Computed values

compound	space group	functional	result
orthorhombic V3Mo2B6	Cmmm, no. 65	r2SCAN	density 6.76 g cm⁻³; energy relative to competing phases 19 meV per atom; cohesive energy E_c 6.41 eV atom⁻¹; N(E_F) 0.50 per eV per atom
monoclinic MnOCl	P21/m, no. 11	r2SCAN+rVV10	density 3.59 g cm⁻³; energy relative to competing phases 57 meV per atom
In3Se4	C2/m	r2SCAN	density 5.66 g cm⁻³; energy relative to competing phases 45 meV per atom; cohesive energy E_c 3.12 eV atom⁻¹
orthorhombic KAg2NbSe4	Ama2, no. 40	r2SCAN+rVV10	density 4.75 g cm⁻³; energy relative to competing phases 21 meV per atom; cohesive energy E_c 3.84 eV atom⁻¹
orthorhombic GaOF	Pnma, no. 62	r2SCAN	density 5.11 g cm⁻³; energy relative to competing phases 22 meV per atom; cohesive energy E_c 4.61 eV atom⁻¹
tetragonal MgBeTe2	I-42d, no. 122	r2SCAN	density 4.32 g cm⁻³; energy relative to competing phases 39 meV per atom; cohesive energy E_c 3.24 eV atom⁻¹
CrSn15O32	Fmmm	B3LYP	density 6.66 g cm⁻³; energy relative to competing phases 16 meV per atom
orthorhombic Zr2Co2Pb	Cmmm, no. 65	r2SCAN	density 9.22 g cm⁻³; energy relative to competing phases 36 meV per atom; cohesive energy E_c 4.99 eV atom⁻¹; N(E_F) 0.65 per eV per atom